Compound  Symmetry  Theory  Alloy formation enthalpy from the R3m parent compounds HgZnSTe and HgZnSeTe [meV atom⁻¹]
ordered Hg0.5Zn0.5Se0.125S0.375Te0.5  Pm  DFT (PBE)  -1.429